Simulation summary

According to hybrid DFT (HSE06), NiTa2Cl12 (P-1, triclinic) (-3.6% strain along the [100] axis, no transverse cell relaxation) (remark: doubtful) has a m_e* of 2.70 m_e.
At the PBEsol+D3(BJ) level, I2Br (C2, monoclinic) (-1% axial strain in the [100] direction) shows a m_e* of 0.73 m_e.